{"compound": "LaN4NbSr2", "space_group": "#31", "method": "DD-r²SCANH", "calculated largest eigenvalue gap in the neighborhood of the Fermi level [eV]": 3.174, "calculated HOMO-LUMO gap [eV]": 3.174}
{"compound": "keatite (O2Si)", "space_group": "#96", "system": "arsenic-on-silicon substitution (site 1 of 2), 1-in-12 replacement", "method": "DD-PBE0", "remark": "doubtful", "calculated largest eigenvalue gap in the neighborhood of the Fermi level [eV]": 5.257, "measured": "undoped O2Si (phase not stated): band gap = 8.6 eV"}
{"compound": "AsF6NaRb2", "space_group": "#225", "system": "neutral sodium vacancy, periodic cell with 40 atoms", "method": "MS1", "calculated largest eigenvalue gap in the neighborhood of the Fermi level [eV]": 4.393, "calculated HOMO-LUMO gap [eV]": 0.000}
{"compound": "LaScSe4Tl2", "space_group": "#10", "system": "neutral selenium vacancy (next to 1 La, 2 Sc and 3 Tl), periodic cell with 32 atoms", "method": "TPSSh", "calculated largest eigenvalue gap in the neighborhood of the Fermi level [eV]": 0.968, "calculated HOMO-LUMO gap [eV]": 0.681}
{"compound": "CdAl2Te4", "space_group": "P-42m", "system": "neutral Al vacancy, 28-atom cell", "method": "HSE06 hybrid DFT", "calculated largest eigenvalue gap in the neighborhood of the Fermi level [eV]": 1.103, "calculated HOMO-LUMO gap [eV]": 0.000}
{"compound": "cubic AsGa", "method": "PBE0", "calculated largest eigenvalue gap in the neighborhood of the Fermi level [eV]": 2.011, "calculated HOMO-LUMO gap [eV]": 2.011, "measured": "band gap = 1.4 eV (300 K)"}
{"compound": "Ga3InS4", "space_group": "#160", "method": "DD-RSH-CAM", "calculated largest eigenvalue gap in the neighborhood of the Fermi level [eV]": 2.540, "calculated HOMO-LUMO gap [eV]": 2.540}
{"compound": "Y3Cu3Sb4", "space_group": "I-43d", "system": "As substituting for Sb, 1 in 16", "method": "MVS", "calculated largest eigenvalue gap in the neighborhood of the Fermi level [eV]": 0.691, "calculated HOMO-LUMO gap [eV]": 0.691}